{"formula": "NiPt2W", "case": "film with its surfaces parallel to the (100) planes, t_film ≈ 10 Å, surface ∥ parent {110}_tet, Co replacing the outermost Ni", "xc": "PBEsol", "magnetic moment [μB/atom]": 0.1}
{"formula": "Ga3Pt2FeU3", "sg": "P-6", "xc": "PET-OMat-S (machine-learned potential)", "enthalpy of formation [eV/atom]": -0.5}